Ga3Al2InN6 in P1 by optB88-vdW (remark: doubtful: it includes the strain energy of another functional's geometry) → formation energy per atom -0.87 eV/atom
Pb4YSr in I-4m2 by HSE06 → formation energy per atom -0.26 eV/atom
NiPtNb2 in P4/mmm by PET-OMat-S (machine-learned potential) → formation energy per atom -0.40 eV/atom
ordered Hf0.25Zr0.25Ti0.5N in Cmmm by PBEsol → formation energy per atom -1.86 eV/atom
Sc5GaN6 in Cm by r2SCAN → formation energy per atom -1.61 eV/atom
CdAg2SiTe4 in I-42m by vdW-DF-cx (remark: doubtful: it includes the strain energy of another functional's geometry) → formation energy per atom -0.07 eV/atom
Ag2BaSiS4 in I-42m by MS1 → formation energy per atom -0.95 eV/atom
ordered Sc2Hf0.5Ti0.5Ir3 in C2/m by PBEsol → formation energy per atom -0.94 eV/atom
Hf3P4 in I-43d by LDA (remark: doubtful: it includes the strain energy of another functional's geometry) → formation energy per atom -1.10 eV/atom
Al2Pt2CaMg in P-3m1 by r2SCAN → formation energy per atom -0.95 eV/atom
ScYRb2S4 in P-3m1 by r2SCAN → formation energy per atom -2.10 eV/atom
Zn4S3Te in I-42m by MACE-MPA-0+D3(BJ) (machine-learned potential) → formation energy per atom -0.71 eV/atom
AlPdNb in P63/mmc by PBEsol → formation energy per atom -0.51 eV/atom
SrGe5Te6 in C2/m by PBEsol → formation energy per atom -0.31 eV/atom
Mg2Zn2SSe3 in P3m1 by PBEsol → formation energy per atom -0.94 eV/atom
SnMn2S4 in Cmmm by AM05 (remark: doubtful: it includes the strain energy of another functional's geometry) → formation energy per atom -0.38 eV/atom
Ti2Si3C5 in P3m1 by WC (remark: doubtful: it includes the strain energy of another functional's geometry) → formation energy per atom -0.19 eV/atom
BiInO4 in Cmcm by PBEsol → formation energy per atom -0.97 eV/atom
Hg3SnSTe3 in Pmm2 by PBEsol → formation energy per atom -0.13 eV/atom
GaSbTe3 in P21/m by MACE-MPA-0 (machine-learned potential) → formation energy per atom -0.18 eV/atom
SnGe2 in I41/amd by LDA (remark: doubtful: it includes the strain energy of another functional's geometry) → formation energy per atom 0.05 eV/atom
InLiTiZr in P4mm by PBEsol → formation energy per atom 0.04 eV/atom
Ba2Ag2SnAs in P-6m2 by r2SCAN → formation energy per atom -0.73 eV/atom
ordered HgSe0.25Te0.75 in I-42m by r2SCAN+D3(BJ)-ATM → formation energy per atom -0.19 eV/atom